DFT results

Within DFT (PBE), a sheet of BiCl3 is found to have an EA of 4.62 eV.
Within DFT (PBE), rock-salt LaO is found to have a volume of 17.2 Å³/atom.
WCu (space group P4/nmm) was studied in DFT (PBEsol), where its volume equals 13.9 Å³/atom.
Within DFT (PBEsol), a 2D slab of GaS is found to have a cell length a of 3.578 Å, a mean NN distance of 2.333 Å, a z_max − z_min of the atomic positions of 4.603 Å, a d_min(Ga–first shell) of 2.333 Å and a longest Ga–neighbour distance in the first coordination sphere of 2.433 Å.
TiMo2NbCo8 (space group P3m1) was studied in SevenNet-l3i5 (machine-learned potential), where its volume equals 12.3 Å³/atom.
Within MS2, B2 PtAl is found to have a bulk modulus B0 of 199 GPa.
Within DFT (LDA), Co₄Ni₃Cu (space group Pmmm) is found to have a DOS within ~0.2 eV of EF of 1.253 states/eV per atom, a spin polarisation near the Fermi level of -70.40 % and a largest local magnetic moment (spin contribution) of 1.551 μB.
K₄Cl₃Br (space group Pmmm) ((010) in-plane biaxial strain of +2.4%, no out-of-plane cell relaxation) was studied in WC, where its computed Eg (direct) equals 4.577 eV.
Within PBE+U, Gd3FeTl10 (space group Pmmm) is found to have a cell length a of 3.436 Å, a cell parameter along the b axis of 5.508 Å and a unit cell dimension c of 20.60 Å.
Within vdW-DF-C09, Ga₅P₂As₃ (space group I4̄m2) (-1% strain applied along the [100] axis) is found to have a CBM effective mass of 0.04 m_e.
Within DFT (PBE), Fe₃Mn (space group Pm3̄m) (remark: doubtful) is found to have a volume of 10.3 Å³/atom.
Ge₂SiN₄ (space group Pm) (+2% strain applied along the [010] axis) was studied in PET-OMAD-S+D3(BJ) (machine-learned potential), where its energy difference ΔE with respect to the unstrained lattice equals 5.429 meV/atom and its uniaxial normal stress (compression negative) equals 7.503 GPa.
Within CHGNet 0.3.0 (machine-learned potential), CsRbPtI₆ (space group F4̄3m) ((111)-plane biaxial strain: -0.8%) is found to have an energy difference ΔE with respect to the unstrained lattice of 0.197 meV/atom and a half-trace of the in-plane stress tensor (compression negative) of -0.106 GPa.
Within DFT (PBE), MnRu₂NiAl₄ (space group Cmmm) is found to have a DOS within ~0.4 eV of EF of 0.507 states/eV per atom, a spin polarisation near the Fermi level of -42.30 % and a largest local magnetic moment (spin contribution) of 2.059 μB.
Within DFT (PBE), a 2D slab of CuTe (isotropic in-plane strain of +1.5%) is found to have a work function φ of 4.63 eV.
Ca₄Bi₂O (space group I4/mmm) was studied in PET-OMAD-S (machine-learned potential), where its volume equals 25.7 Å³/atom.
rock-salt CuBr was studied in optB88-vdW, where its direction-averaged hole mass mh (harmonic mean) equals 0.714 m_e, its VRH shear modulus G equals 12.33 GPa, its Young's modulus (Voigt–Reuss–Hill average) equals 34.14 GPa, its elastic constant C11 equals 71.93 GPa and its elastic constant C12 equals 37.72 GPa. Experiment gives CuBr (F-43m) a hole mass of 1.4 m_e (from emission band temperature shift, exciton-electron collision emission).
Ir2Pd (space group I4/mmm) (-4.5% uniaxial strain along [001]) was studied in RPBE, where its DOS within ~0.2 eV of EF equals 1.217 states/eV per atom.
Cd₃ZnS₂Se₂ (space group Pm) ((001)-plane biaxial strain: +2.4%) was studied in DFT (PBE), where its CBM effective mass equals 0.09 m_e.
Pb2SnS2Se (space group Imm2) (+3% biaxial strain in the (001) plane) was studied in DFT (r2SCAN), where its energy difference ΔE with respect to the unstrained lattice equals 14.82 meV/atom and its half-trace of the in-plane stress tensor (compression negative) equals 2.885 GPa.
Within optB88-vdW, a 2D slab of TiSnTaSe₆ is found to have a DOS within ~0.2 eV of EF of 0.223 states/eV per atom.
Hf2ZrTiO8 (space group Pm) (-0.8% biaxial strain in the (001) plane) was studied in PET-MAD-S 1.6 (machine-learned potential), where its volume equals 11.2 Å³/atom.
elpasolite Rb₂KInF₆ ((001)-plane biaxial strain: +1.2%) was studied in DFT (PBE), where its direction-averaged hole mass mh (harmonic mean) equals 2.319 m_e.
Within PET-OMat-S (machine-learned potential), Si₃P₄ (space group I4̄3d) is found to have a ΔHf of 0.01 eV per atom.
fluorite-type AuIn₂ was studied in DFT (PBE), where its DOS within ~0.2 eV of EF equals 0.352 states/eV per atom, its avg. Fermi velocity vF equals 11.57 10⁵ m/s, its VRH shear modulus G equals 17.86 GPa, its Young's modulus (Voigt–Reuss–Hill average) equals 48.14 GPa, its elastic constant C11 equals 74.32 GPa and its elastic constant C12 equals 42.06 GPa.
Within DFT (PBEsol), SrHfCu₈Ge₂ (space group Cmmm) ((010)-plane biaxial strain: -1.6%) is found to have a volume of 14.3 Å³/atom.
BaGeSi₃O₉ (space group P6̄c2) was studied in MACE-MPA-0 (machine-learned potential), where its softest optical mode frequency at q = 0 (negative if unstable) equals 64.55 1/cm.
Within GFN1-xTB (tight binding), Ge₂Si₃ (space group C2/m) ((001)-plane biaxial strain: +1%) (remark: doubtful: the gap is so narrow that the bands may be inverted) is found to have a direction-averaged hole mass mh (harmonic mean) of 0.221 m_e.
MgZn₂ (space group C2/c) was studied in DFT (r2SCAN), where its DOS within ~0.2 eV of EF equals 0.243 states/eV per atom.
In₅P₂As₂Sb (space group I4̄m2) was studied in PET-OMAD-S+D3(BJ) (machine-learned potential), where its volume equals 27.4 Å³/atom.
PbMgSSe (space group Pmm2) was studied in DFT (LDA) (remark: doubtful), where its direction-averaged hole mass mh (harmonic mean) equals 0.501 m_e.
Within Stillinger-Weber (force field), CdHgSTe (space group P3m1) ((0001) in-plane biaxial strain of +1.6%, no out-of-plane cell relaxation) is found to have an energy difference ΔE with respect to the unstrained lattice of 5.486 meV/atom and a half-trace of the in-plane stress tensor (compression negative) of 1.858 GPa.